AgAlP2S6 (C2) was studied in HSE, where its computed direct band gap equals 3.09 eV.
Within r²SCAN, LiCdIn (P-6m2) is found to have a ΔEf of -0.22 eV/atom.
Within r²SCAN, B4P4N4Se3 (Cm) is found to have a calculated density of 2.30 g/cm³, an energy relative to the most stable decomposition products of 21 meV per atom and a cohesion energy of 5.09 eV/atom.
Within r2SCAN+rVV10, Mg2PdIn2 (I4/mmm) is found to have a net magnetization of 0.00 Bohr magnetons per atom.
Heusler GaNi2Sc was studied in r²SCAN, where its net magnetization equals 0.00 Bohr magnetons per atom.
Nb4C3 (R-3m) was studied in r2SCAN, from the optical spectrum, where its free-carrier plasma frequency ωp equals 3.56 eV.
Zn2Mg2KP3 (R-3m) was studied in r²SCAN, where its net magnetization equals 0.00 Bohr magnetons per atom.
Within r2SCAN, harmonic, Ga2ZnZr (P4/mmm) is found to have a r2SCAN frequency of the lowest optical mode at Γ (negative values denote imaginary frequencies) of 120 1/cm, a largest vibrational wavenumber at the Brillouin-zone centre (r2SCAN, LO shift omitted) of 241 1/cm, a r2SCAN frequency of the softest cell-doubling mode (imaginary shown as negative) of 59 1/cm, a most negative vibrational frequency with the r2SCAN meta-GGA (0 if all frequencies are real) of 0 1/cm, a highest phonon frequency calculated with r2SCAN of 261 1/cm and a mean vibrational frequency from the r²SCAN functional of 156 1/cm.